Calculated properties

When the reaction O-AlMeCl* + H2 → O-AlHCl* + CH4 (co-reactant's ligand exchange; following O-H* + AlMe2Cl → O-AlMeCl* + CH4; the grafted Al is bonded to one O and one OH of the surface) on (101) face of α-cristobalite (SiO$_2$) bearing 4.9 single silanols (≡Si–OH) per square nanometre (1.63 nm² cell) is calculated with HSE06-D3(BJ)//r2SCAN+rVV10 (remark: r2SCAN+rVV10 missed its lab check on barriers), the activation energy E$_a$ measured from the adsorbed state is 1.89 eV, the E$_{TS}$ relative to the separated reactants is 1.81 eV, the reverse activation barrier E$_a$,r with respect to the adsorbed products is 2.18 eV and the largest energy rise from any state to any later state along the reaction coordinate, including product desorption is 1.89 eV.